Computed values

- anatase TiO2 [I41/amd], vanadium (V, which isn't a vacancy) on Ti's site, charge +2, spin 1/2, about C1 symmetry, nucleus: V with 6 O at 1.69 to 2.09 Å, part of the defect, 2.09 Å from the atom with the most spin: r2SCAN on HSE06 geometries (remark: not checked against measurements; a lower, rearranged state exists) quadrupole coupling eQVzz/h of ⁵¹V -3.34 MHz
- F_Se in free-standing puckered monolayer SnSe: r2SCAN+rVV10 most stable charge with Fermi level in mid gap 1 e